DFT results

Within r²SCAN, In2 O1 Ti6 [C2/m] is found to have a net magnetic moment of 0.00 μB per atom.

Within PBEsol, Ba4 K1 O5 [Immm] is found to have a volume of 20.2 Å³ per atom.

Al2 Fe3 [Fdd2] was studied in r²SCAN, where its density equals 5.81 g/cm³, its energy above competing phases equals 82 meV/atom, its cohesive energy equals 4.39 eV/atom and its states at Fermi level equals 0.48 per eV per atom.

the (11-20) Al3 Fe8 surface [R-3m] was studied in r²SCAN, where its work function equals 4.72 eV.

Within r²SCAN, Ru5 Ta1 [P-62m] is found to have a shear modulus of 155 GPa and a Young's modulus of 397 GPa.

rock-salt SnTe was studied in time-dependent r²SCAN, where its main peak of electron energy loss by TDDFT equals 14.5 eV.

Within HSE06, GeSi3O8 [P3221] is found to have a calculated least direct gap of 6.99 eV, a calculated band gap with spin-orbit coupling of 6.94 eV, a density of 2.97 g/cm³ and an energy above competing phases of 16 meV/atom.

Ba3 Ni1 O5 [I4/mcm] was studied in r²SCAN, where its formation energy equals -2.24 eV per atom.

Al1 As1 Cd1 Se1 [R3m] was studied in r²SCAN, where its calculated band gap equals 1.61 eV.

Within r²SCAN, Ge1 O1 Ti3 [Cmcm] is found to have a density of 5.79 g/cm³, an energy above competing phases of 6 meV/atom, a cohesive energy of 5.70 eV/atom and a states at Fermi level of 0.46 per eV per atom.

Within r²SCAN+rVV10, with independent particles, Bi2 La1 Mg2 [P-3m1] is found to have a film's extinction coefficient k at 193 nm of 2.17, a film's refractive index n at 193 nm of 0.71 and a thickness for an optical density of 3 at 193 nm of 53 nm.

Within the Boltzmann equation for a metal (on r²SCAN's electron-phonon coupling, with PBEsol's spin-orbit correction), CaHf3N4 [Pm-3m] (spin-orbit: if heavy) is found to have a phonon-limited resistivity at 300 K of 18.30 μΩ cm, a phonon-limited resistivity at 300 K along the best direction in r2SCAN, with any correction for spin-orbit coupling of 18.30 μΩ cm, a ratio of the highest to the lowest resistivity by direction in r2SCAN, with any correction for spin-orbit coupling of 1.00, a mean free path of electrons at 300 K in r2SCAN, with any correction for spin-orbit coupling of 6.9 nm, a Drude lifetime of the electrons at 300 K in r2SCAN, with any correction for spin-orbit coupling of 6.4 fs and a resistivity at 300 K of a square wire 8 nm wide in r2SCAN, with any correction for spin-orbit coupling of 27.1 μΩ cm.

Hf2ZrN [Immm] was studied in r²SCAN, where its formation energy equals -0.98 eV per atom.

Within PBEsol, Ti4SiN2 [Cmcm] is found to have a logarithmic mean energy of the phonons that couple of 32.1 meV, a London penetration depth without defects of 73 nm, a coherence length without defects of 1501 nm and a product of λ and the phonons' mean square energy of 570 meV².

Be1 Li2 S4 Si1 [I-4] was studied in r²SCAN+rVV10, where its calculated Kane energy of the transition across the least direct gap equals 0.00 eV.

Within r²SCAN, the (100) Ge1 Hg1 K2 Te4 surface [I-42m] is found to have a surface energy of 0.21 J/m².

the (001) Ba1 Mg2 O3 surface [Immm] was studied in r²SCAN, where its surface energy equals 0.93 J/m².

As1 S2 Sc3 [Immm] (spin-orbit: if heavy) was studied in phonons alone in r²SCAN, at 300 K, where its phonon-limited resistivity at 300 K in r2SCAN, with any correction for spin-orbit coupling equals 22.37 μΩ cm and its mean free path of electrons at 300 K in r2SCAN, with any correction for spin-orbit coupling equals 5.5 nm.

beta-NaFeO2-type ZnGeN2 was studied in HSE06, where its calculated least direct gap equals 3.28 eV, its calculated band gap with spin-orbit coupling equals 3.28 eV, its density equals 6.06 g/cm³ and its energy above competing phases equals -201 meV/atom. Experiment gives it a band gap of 3.3 eV (orthorhombic) and a band gap of 3.4 eV (direct).

Zn3Ti2O7 [Cmc21] was studied in r²SCAN, where its density equals 5.49 g/cm³, its energy above competing phases equals 68 meV/atom and its cohesive energy equals 5.21 eV/atom.

Within PBEsol, O6 Pt3 Zn1 [Cmmm] (temperature: 300) is found to have a lattice thermal conductivity along c at 300 K by the Boltzmann equation in PBEsol of 29.93 W/(m K).

Ge4 Hf4 Sc1 Ta1 [Pm] was studied in r²SCAN, where its net magnetic moment equals 0.00 μB per atom.

Within AMSET without the carriers' screening of phonons (r²SCAN's bands fitted to HSE06's, with spin-orbit coupling), AgInSnS4 [Imma] is found to have a mobility of holes at 600 K by AMSET of 5 cm²/(V s), a peak power factor with holes at 600 K by AMSET of 14.7 μW/(cm K²), a Seebeck coefficient with 10¹⁹ holes per cm³ at 600 K by AMSET of 546 μV/K, a peak figure of merit with holes at 600 K for an assumed lattice of 0.66, a mobility of holes at 600 K by AMSET along the second-best axis of 4 cm²/(V s) and a rate at which polar phonons scatter holes in the pure crystal at 600 K of 248.7 per ps.

Ge1 P2 Rb2 [Ibam] was studied in r²SCAN+rVV10, where its shear modulus equals 10 GPa and its Young's modulus equals 27 GPa.